DFT results

crystal; symmetry; case; functional; remark; result
MnPd9Au2; P4/mmm; Zn substituting for Au, 1 in 4; r2SCAN; doubtful; total spin moment ms of the cell 11.35 μB
AlMn; Pm-3m; Au substituting for Mn (Au_Mn), 1 in 16; optB86b-vdW; doubtful: the result may owe much to the strain of another method's geometry; "total spin moment ms of the cell 30.46 μB; largest on-site spin moment 2.486 μB"
Ba2O4Ti; P2_1/c; H substituting for O (H_O) (site 1 of 4), 1 in 16; r2SCAN; -; "total spin moment ms of the cell 1 μB; largest on-site spin moment 0.368 μB"
KO2Rh; R-3m; N substituting for O (N_O), 7.14% N; LAK; -; "total spin moment ms of the cell 1 μB; largest on-site spin moment 0.309 μB"
beta-InSe; -; vanadium substituting for Se, 1 in 16; BEEF-vdW; doubtful: the moment doesn't fit the electron count, so bands are partly filled on this k-mesh; "total spin moment ms of the cell 4.19 μB; largest on-site spin moment 2.956 μB"
BaCrSeO6; C2; neutral O interstitial, 27-atom cell; PBEsol+U; -; "total spin moment ms of the cell 6 μB; largest on-site spin moment 2.124 μB"
MgCN2; P63/mmc; B substituting for C, 25% B; r2SCAN; doubtful: the moment doesn't fit the electron count, so bands are partly filled on this k-mesh; "total spin moment ms of the cell 0.866 μB; largest on-site spin moment 0.260 μB"
CCuNS; P6_3mc; Al substituting for Cu (Al_Cu), 1 in 18; r2SCAN; -; "total spin moment ms of the cell 2 μB; largest on-site spin moment 0.075 μB"
YAgS2; P3m1; neutral S-on-Ag antisite, 36-atom cell; r2SCAN; doubtful: a label or description may not fit the structure that was computed; "total spin moment ms of the cell 0.981 μB; largest on-site spin moment 0.152 μB"
Hf5N7VZr; R3m; C substituting for N (C_N) (site 5 of 7), 4.76% C; HSE06; doubtful; total spin moment ms of the cell 6.801 μB
BiSbSeTe2; -; Br substituting for Te (Br_Te) (next to 3 Bi) in a sheet, 7.14% Br; LDA; doubtful; "total spin moment ms of the cell 0.017 μB; largest on-site spin moment 0.001 μB"
LaO4V; I4_1/a; Cl substituting for O (Cl_O), 12.5% Cl; Hartree-Fock; -; "total spin moment ms of the cell 1 μB; largest on-site spin moment 0.859 μB"
O3PbSn; R-3c; In substituting for Sn (In_Sn), 1 in 6; PBEsol; -; "total spin moment ms of the cell 1 μB; largest on-site spin moment 0.114 μB"
tetragonal AgGaS2; -; Pd substituting for Ag (Pd_Ag), 25% Pd; r2SCAN+rVV10; -; "total spin moment ms of the cell 1 μB; largest on-site spin moment 0.569 μB"
MnN4H8Cl2; C2/m; C substituting for N, 1 in 12; PBEsol; -; "total spin moment ms of the cell 14 μB; largest on-site spin moment 4.307 μB"
B2GaLuNO5; P1; close pair; r2SCAN+D3(BJ)-ATM; -; "total spin moment ms of the cell 2 μB; largest on-site spin moment 0.572 μB"
SSeZr; Pmn2_1; neutral S-site vacancy (V_S) (site 2 of 2), 24-atom cell; rVV10; doubtful: the moment doesn't fit the electron count, so bands are partly filled on this k-mesh; "total spin moment ms of the cell 1.763 μB; largest on-site spin moment 0.227 μB"
Zn2BiVO6; P-1; Ge substituting for Bi, 1 in 4; AK13; -; "total spin moment ms of the cell 1 μB; largest on-site spin moment 0.442 μB"
Cd7S4Se3; R3; P substituting for S (P_S) (site 1 of 2), 1 in 8; TM; doubtful; "total spin moment ms of the cell 0.992 μB; largest on-site spin moment 0.126 μB"
AmBi; R-3m; Pb substituting for Bi, 1 in 14; PBEsol; -; "total spin moment ms of the cell 0.000 μB; largest on-site spin moment 6.330 μB"
SrHfO3; Cmcm; In substituting for Sr (4-fold site), 1 in 8; r2SCAN; -; "total spin moment ms of the cell 1 μB; largest on-site spin moment 0.264 μB"
orthorhombic perovskite LaO3Sc; -; Cd substituting for Sc (Cd_Sc), 1 in 8; rMS-RPBEl; -; "total spin moment ms of the cell 1 μB; largest on-site spin moment 0.150 μB"
Cu2CdSiS4; Pmn21; As substituting for S (site 1 of 3), 1 in 16; r2SCAN; doubtful: the moment doesn't fit the electron count, so bands are partly filled on this k-mesh; "total spin moment ms of the cell 0.885 μB; largest on-site spin moment 0.144 μB"
Co4HfV; F-43m; neutral Hf-site vacancy (v_Hf), 24-atom cell; r2SCAN; doubtful; total spin moment ms of the cell 29.75 μB
AuBr6K2Mn; P-1; Pb substituting for K (Pb_K), 1 in 6; Hartree-Fock; -; total spin moment ms of the cell 13 μB
CaF6Ti; C2/m; Y substituting for Ca (Y_Ca), 1 in 4; r2SCAN; -; "total spin moment ms of the cell 1 μB; largest on-site spin moment 0.318 μB"
B1 CdSe; -; Ru substituting for Cd (Ru_Cd), 3.7% Ru; HSE06; -; "total spin moment ms of the cell 0.000 μB; largest on-site spin moment 0.000 μB"
TeO3; R-3c; Mn substituting for Te, 25% Mn; PBEsol; -; "total spin moment ms of the cell 1 μB; largest on-site spin moment 1.186 μB"
Cd3Hg2Zn2S7; R3m; P substituting for S (next to 3 Cd and 1 Hg), 3.57% P; PBEsol; doubtful: the moment doesn't fit the electron count, so bands are partly filled on this k-mesh; "total spin moment ms of the cell 0.556 μB; largest on-site spin moment 0.130 μB"
MgGa2SnO6; P-3m1; neutral Sn vacancy, 40-atom cell; r2SCAN; doubtful: the moment doesn't fit the electron count, so bands are partly filled on this k-mesh; "total spin moment ms of the cell 3.156 μB; largest on-site spin moment 0.466 μB"
delafossite CuO2Y; R-3m; Mo substituting for Cu (Mo_Cu), 1 in 13; r2SCAN; -; total spin moment ms of the cell 5 μB
MgHg2ZnS4; P3m1; Cu substituting for Hg (site 2 of 2), 1 in 8; r2SCAN+D3(BJ); doubtful: the moment doesn't fit the electron count, so bands are partly filled on this k-mesh; "total spin moment ms of the cell 0.556 μB; largest on-site spin moment 0.201 μB"